We ran rev-vdW-DF2 on cyclo[CCHCHCH(O)CHCH]* → cyclo[CCCHCH(O)CHCH]* + H* on Mo(110) and found that its C-H separation at the saddle point for the dissociating bond is 1.50 Å, its transition-state imaginary-mode wavenumber with immobile slab atoms, sign dropped is 993 cm^-1, its net Bader charge on the adsorbate in the activated complex is -2.12 e and its ZPVE correction to the forward barrier height is -0.12 eV.